DFT results

1. Li₂O(111)/Ge(100) heterojunction: r²SCAN+rVV10 with HSE06 band edges valence band offset E_v(film) − E_v(substrate) -2.61 eV, conduction band offset E_c(film) − E_c(substrate) 3.39 eV
2. ZnO(0001)A/MoSe₂(0001) heterojunction: r²SCAN+rVV10 with HSE06 band edges valence band offset E_v(film) − E_v(substrate) -0.367 eV, conduction band offset E_c(film) − E_c(substrate) 0.754 eV